Task: estimate the LDA result for RbGeCl3 (Cmcm) (remark: doubtful: it includes the strain energy of another functional's geometry).
Answer: total-energy difference E − E_R-3 -51.55 meV atom⁻¹